DFT results

compound	system	theory	remark	per-cell infrared absorption intensity for light polarized normal to the surface [km/mol]
α-cristobalite SiO2(101) surface with 4.9 single silanol groups per nm²	band of the O-H stretch of hydrogen-bonded OH bonded to Si (the higher in wavenumber of 2 such; one mode per cell) at the reacting site before the step Ta-O-H* + HfCl4 → Ta-O-HfCl3* + HCl (earlier: TaCl5 binds at O-H and loses Cl as HCl, then H2O replaces the grafted group's Cl with OH, releasing HCl (four times)), 1.6 nm² cell	r2SCAN+rVV10	not checked against measurements	14